Simulation summary

Compound & System & Method & Effective coordination number of W & d_mean(W), bond length [Å] & Effective coordination number of O & d_mean(O), bond length [Å] \\
\hline
non-polar Pbcn phase of Hf₀.₅Zr₀.₅O₂ with 12.5% of the cations replaced by Sc and 6.25% by W & fully relaxed, single Hf₁₃Zr₁₃Sc₄W₂O₆₄ SQS & r2SCAN+rVV10 & 5.3 & 1.893 & 2.8 & 2.063 \\